Crystal  Symmetry  System  Theory  Result  observed
AgCu  R-3m  -  PET-OMat-S (machine-learned potential)  G<sub>H</sub> 28.47 GPa; VRH-averaged elastic modulus E 78.42 GPa; elastic stiffness constant C<sub>11</sub> 153.2 GPa; elastic stiffness constant C<sub>12</sub> 86.55 GPa; elastic stiffness constant C<sub>13</sub> 77.65 GPa; elastic stiffness constant C<sub>33</sub> 168.2 GPa  -
MgCoNiIn  F-43m  -  PET-OMat-S (machine-learned potential)  mean atomic volume 14.5 Å³/atom  -
chalcopyrite silver gallium disulfide  I-42d  -  SCAN0  computed band gap E<sub>g</sub> 3.15 eV  band gap = 2.7 eV (300 K, thermal gap)
Au8CuAgIn2  Pmmm  1 + 1 superlattice  PET-OMat-S (machine-learned potential)  mean atomic volume 18.3 Å³/atom  -
ZrCl<sub>2</sub>Br<sub>2</sub>  P2/c  -  r2SCAN+D3(BJ)  formation energy -1.98 eV per atom  -
Hf2GaC  R3m  -  PBEsol  computed band gap E<sub>g</sub> 0.00 eV  -
UNi<sub>4</sub>Sn  F-43m  -  HSE06  computed band gap E<sub>g</sub> 0.00 eV  -
K<sub>2</sub>BiSbS<sub>2</sub>Te<sub>2</sub>  Pm  (1,1) superlattice  PBEsol  mean atomic volume 30.4 Å³/atom  -